{"compound": "CuMg4O5", "space_group": "C2/m", "method": "r2SCAN+U", "bulk modulus [GPa]": 162}
{"compound": "CsCl-type IrGa", "space_group": "Pm-3m", "method": "r²SCAN", "shear modulus [GPa]": 69, "Young's modulus [GPa]": 188}